DFT results

PW91 gives CoFe (R-3m) (remark: doubtful: it includes the strain energy of another functional's geometry) a total energy with respect to the C2/m structure of 86.48 meV atom⁻¹.

revTPSS gives rutile NbO$_2$ (remark: doubtful: it includes the strain energy of another functional's geometry) a total energy with respect to the C2/m structure of -2.95 meV atom⁻¹.

SevenNet-0 (machine-learned potential) predicts that Al2O3 (R3m) has a total energy with respect to the C2/m structure of 89.15 meV atom⁻¹.

PET-OMat-S+D3(BJ) (machine-learned potential) predicts that bridgmanite (MgSiO$_3$) has a total energy with respect to the C2/m structure of -57.93 meV atom⁻¹.

DFT (LDA) predicts that As$_2$SeTe$_2$ (No. 166) (remark: doubtful: it includes the strain energy of another functional's geometry) has a total energy with respect to the C2/m structure of -83.81 meV atom⁻¹.

DFT (LDA) predicts that Bi$_2$Pd (No. 139) (remark: doubtful: it includes the strain energy of another functional's geometry) has a total energy with respect to the C2/m structure of 43.44 meV atom⁻¹.

PET-OMAD-S (machine-learned potential) predicts that MgZnO2 (R-3m) has a total energy with respect to the C2/m structure of 5.14 meV atom⁻¹.

PBE+D3 gives LuInO$_3$ (No. 194) a total energy with respect to the C2/m structure of -19.68 meV atom⁻¹.

DFT-r2SCAN predicts that monoclinic HfO$_2$ has a total energy with respect to the C2/m structure of -81.02 meV atom⁻¹.

Buckingham (force field) gives rutile TiO2 (P42/mnm) a total energy with respect to the C2/m structure of -154.3 meV atom⁻¹.

DFT-r2SCAN predicts that BC8 Si (remark: doubtful: it includes the strain energy of another functional's geometry) has a total energy with respect to the C2/m structure of 101.2 meV atom⁻¹.

PET-OMat-S (machine-learned potential) predicts that BiFeO3 (Pm-3m) has a total energy with respect to the C2/m structure of 198.0 meV atom⁻¹.